compound; system; method; remark; result
antiphase boundary on (0 0 1) with displacement vector 1/2[1 -1 0] in L12 Al3Sc; -; r²SCAN + Landauer transport; this method missed its lab check on pure metals' clean boundaries; "RA 1.72 fΩ m²; mean electron reflection probability 49.9 %; Landauer conductance per unit area 0.2910 ×10¹⁵ S/m²"
a-HfO2 (6.7 OH/nm²); C6H6 adsorbed, 1.19 nm² supercell; ωB97M-V//r²SCAN+rVV10; "not checked against measurements; one patch of a glass that a learned potential made"; molecular adsorption energy, E(surface + molecule) − E(surface) − E(molecule) -0.77 eV
wurtzite AlN; Si incorporated on the N sublattice (Si(N)), spin state with total moment 0 μB for defect charge +5 and 1 μB for defect charge +4, metastable form of the defect at charge +4; HSE06; "the same atoms are lower as another defect; it has rearranged away from the named sites; one charge is never the lowest (negative U); an unsure charge correction; the carrier changes its orbital on the way; one vibration describes it poorly; such barriers missed their lab check, and real ones can be far lower"; "classical barrier for hole capture at charge state +4 (configuration-coordinate diagram) 0.01 eV; Marcus barrier for hole capture in charge state +4 0.01 eV"
reaction MoO2Cl2(g) + 10 SiH3Cl(g) → MoSi2(s) + 6 SiCl2(g) + 2 SiO(g) + 15 H2(g); -; ωB97M(2) with measured sublimation enthalpies and rev-vdW-DF2's formation energy of the solid; the same calculation in ωB97M-V missed its lab check; reaction enthalpy at 298 K 7.70 eV
a-In-Zn-O (cation ratio In:Zn = 1:2); "H atom (neighbours Zn at 1.70 Å (which has 3 O), In at 1.97 Å (5 O), In at 2.37 Å (4 O); nearest O at 2.35 and 2.64 Å) at an O vacancy holding one H (charge -1; as H on metal; the missing O was bonded to 2 In and 2 Zn; nearest metals Zn at 1.9 Å, Zn at 2.0 Å, In at 2.2 Å, In at 2.4 Å and Zn at 3.3 Å)"; r2SCAN; "such values missed their lab check, which had only other elements; a learned potential made the glass; it may ionize in a larger cell; metals trap two of the electrons, and in HSE06 such forms are almost never as stable as charge +1"; "C_Q(²H) -0.039 MHz; quadrupolar asymmetry 0.58"
an adlayer of EtCp on Mo(110); 1.12 nm² cell; rev-vdW-DF2; "at best metastable in rev-vdW-DF2; a forced packing, past saturation"; "work function at a coverage of 4.5 per nm² 3.42 eV; average Bader charge per adsorbate at a coverage of 4.5 nm⁻² -0.89 e"
amorphous Ta2O5 with 4.7 OH per nm²; "MoO2Cl2 adsorbed on a full inhibitor layer of butanethiol (bound by BuSH + OH* → C4H9S* + H2O; 3.1 per nm²), 1.27 nm² cell, gas at 10 Pa"; transition-state theory on HSE06-D3(BJ)//r²SCAN+rVV10; "not checked against measurements; one patch of a glass that a learned potential made; the slab has a lower form; with estimated vibrations"; log10 θ_eq of the intact molecule at 400 °C, neglecting reactions -6.3
α-cristobalite SiO2(101) with a single-silanol density of 4.9 nm⁻²; "band of the O-C stretch of CH3 bonded to O (mixed with the Hf-O stretch of O bonded to C and Hf; the highest in wavenumber of 3 such; one mode per cell) at the reacting site after the step O-H* + Hf(OMe)4 → O-Hf(OMe)3* + MeOH, cell area 1.6 nm²"; rev-vdW-DF2; "such values missed their lab check in r2SCAN+rVV10; the product may have lower forms"; harmonic vibrational frequency 1181 cm⁻¹